DFT results

Formula, Space group, System, Theory, Result
InAl₃O₆, R3, biaxially strained by +3% in the (112̄0) plane, PBEsol, length of lattice vector c 13.72 Å; density ρ 4.916 g cm⁻³; nearest-neighbor distance averaged over all atoms 1.907 Å; minimum first-shell coordination distance d_min of O 1.863 Å; maximum distance from O to its first-shell neighbors 2.100 Å; ε⊥ (normal to the (112̄0) plane) -1.992 %
Pb2GeSe3, P-3m1, -0.5% biaxial strain in the (10-10) plane, PBEsol, length of lattice vector c 10.27 Å; density ρ 7.787 g cm⁻³; nearest-neighbor distance averaged over all atoms 2.919 Å; minimum first-shell coordination distance d_min of Ge 2.821 Å; maximum distance from Ge to its first-shell neighbors 2.830 Å; ε⊥ (normal to the (101̄0) plane) 0.446 %